{"formula": "surface reaction CH3C(C)C(CH)CH3(ads) + O(ads) → CH3C(C)C(C)CH3(ads) + OH(ads) on Ru(10-11)", "xc": "RPBE//rev-vdW-DF2", "activation energy Ea (reference: reactants adsorbed separately) [eV]": 1.40}